{"compound": "ZrTiPSe2", "space_group": "P2/m", "method": "HSE06+D3(BJ)", "formation energy [eV/atom]": -1.41}
{"compound": "KPS₂", "space_group": "P3̄m1", "method": "PET-OMat-S+D3(BJ) (machine-learned potential)", "formation energy [eV/atom]": -0.52}